First-principles data

formula & case & functional & remark & min. W-W bond distance [Å] & max. W-W bond distance [Å] & d(W–Si_ads) [Å] \\
\hline
pristine W(110) & surface W atom (bonded to 10 W, and to Si of the adsorbate; level with the adsorbate-free surface's top heavy atom) beside reacted SiHCl3 (split into Cl2HSi (on W) and Cl (on W)), at a coverage of 0.88/nm² & r²SCAN+rVV10 & other products may be lower & 2.69 & 3.19 & 2.98 \\